- hexagonal copper(I) ferrite (10-10) surface, CuO2 termination above 2 Fe, from the bulk band edges: r2SCAN+U electron affinity (EA) 4.28 eV
- beta-rhenium(IV) chloride (010) surface in P2/c, 2 Cl termination above 2 Cl, from the bulk band edges: r2SCAN+rVV10 electron affinity (EA) 5.44 eV
- BaNb2O3(PO4)2 in R-3c, (10-14) surface, ending in O over O, O and Nb, from the bulk band edges: HSE06 electron affinity (EA) 6.01 eV
- monoclinic lanthanum monosilicate (100) surface, O termination above La, from the bulk band edges: r2SCAN electron affinity (EA) 0.21 eV
- Nd3Au3Bi4 (110) surface in I-43d, half a layer of Bi termination above NdAu, from the bulk band edges: HSE06 (remark: 4f levels left out) electron affinity (EA) 3.88 eV
- BaCrP2O7 (001) surface in P-1, BaO termination above PO2, from the bulk band edges: HSE06 electron affinity (EA) 0.37 eV
- Cu2GaAlS4 in I-4, (101) surface, ending in S over Ga, S and Al, from the bulk band edges: r2SCAN electron affinity (EA) 3.82 eV
- La5Ir2O12 (100) surface in C2/m, 2 La termination above 4 O, from the bulk band edges: r2SCAN electron affinity (EA) 2.03 eV